First-principles data

r²SCAN gives C1 Ca3 Ir2 (space group C2/c, no. 15) a wavelength of the dip in reflectivity of 470 nm and a dip reflectance of 37 %. r²SCAN gives BaAg2Ge2 (space group I4/mmm) a wavelength of the dip in reflectivity of 700 nm and a dip reflectance of 39 %. r²SCAN predicts that Ca2 Pt6 Si3 (space group P-62m, no. 189) has a wavelength of the dip in reflectivity of 520 nm and a dip reflectance of 48 %. r2SCAN+rVV10 gives As4 La2 Y1 Zr1 (space group P2/m, no. 10) a wavelength of the dip in reflectivity of 420 nm and a dip reflectance of 35 %. r²SCAN predicts that Al1 C1 Nb1 Ti1 (space group P6<sub>3</sub>mc, no. 186) has a wavelength of the dip in reflectivity of 510 nm and a dip reflectance of 42 %. r²SCAN gives Ba9 N2 Sn3 (space group P-3m1, no. 164) a wavelength of the dip in reflectivity of 400 nm and a dip reflectance of 33 %. r²SCAN predicts that Nb4AuGeC2 (space group P-6m2) has a wavelength of the dip in reflectivity of 540 nm and a dip reflectance of 47 %. r2SCAN+U predicts that Ca1 Ni7 O12 (space group Im-3, no. 204) has a wavelength of the dip in reflectivity of 560 nm and a dip reflectance of 26 %. r²SCAN gives La2ScAu3Al4 (space group P-4m2) a wavelength of the dip in reflectivity of 550 nm and a dip reflectance of 49 %. r²SCAN gives Al6 Cu1 Rh5 (space group Immm, no. 71) a wavelength of the dip in reflectivity of 390 nm and a dip reflectance of 33 %. r²SCAN predicts that PtIn2 (space group Fm-3m) has a wavelength of the dip in reflectivity of 460 nm and a dip reflectance of 34 %. r²SCAN predicts that Cd1 Cu1 Sm1 (space group P-62m, no. 189) has a wavelength of the dip in reflectivity of 700 nm and a dip reflectance of 49 %.